Computed values

Mo$_4$O$_3$(PO$_4$)$_2$ (P$\bar{1}$, triclinic) was studied in r2SCAN+U, where its site magnetic moment (max.) equals 1.74 μ_B and its spontaneous magnetization equals 0.00 T.
Within r²SCAN, FeCoNi$_2$B$_2$ (Fmm2, orthorhombic) (remark: the magnetic order is undecided) is found to have a magnetic moment of 0.70 μB/atom.
Within r2SCAN+U, NiInO$_3$ (Cc, monoclinic) (remark: the magnetic order is undecided) is found to have a magnetic moment of 0.07 μB/atom.
WN (Pm-3m) was studied in derived from r2SCAN and from the RPA on formation and cohesion (on r2SCAN's orbitals), where its absolute difference between the RPA and DFT formation energies equals 0.13 eV/atom.
KMgSb (P4/nmm) (light: 520, lifetime: 1, gap: HSE06, bands: semilocal) was studied in HSE06, with r2SCAN's spin-orbit correction, where its calculated bandgap of the PV cell absorber equals 1.70 eV.
Ru$_2$VO$_4$F$_2$ (C2/m, monoclinic) was studied in r2SCAN+U, where its calculated band gap E$_g$ equals 0.42 eV.
Within r²SCAN, Ca$_5$Zr$_3$Ge$_7$TeO$_{28}$ (Pm, monoclinic) is found to have a theoretical density of 5.36 g/cm³, an E$_{hull}$ (compound itself excluded from the hull) of 22 meV atom⁻¹ and a cohesive energy of 5.64 eV/atom.
MgMoN2 (P-6m2) was studied in r²SCAN, where its magnetic moment equals 0.00 μB/atom.